With r²SCAN+rVV10, we obtain for amorphous silicon-nitrogen (88 at.% Si and 12 at.% N, mass density 2.424 g cm⁻³) (remark: a learned potential made the glass) a harmonic heat capacity (100 K) of 0.278 J/(g K), a harmonic heat capacity (150 K) of 0.444 J/(g K), a harmonic heat capacity (200 K) of 0.571 J/(g K), a harmonic heat capacity (250 K) of 0.660 J/(g K), a harmonic heat capacity (300 K) of 0.724 J/(g K) and a harmonic heat capacity (400 K) of 0.804 J/(g K).

With r²SCAN, we obtain for amorphous Co0.84Y0.16 alloy (remark: a learned potential made the glass) a harmonic heat capacity (500 K) of 0.382 J/(g K) and a harmonic heat capacity (600 K) of 0.385 J/(g K).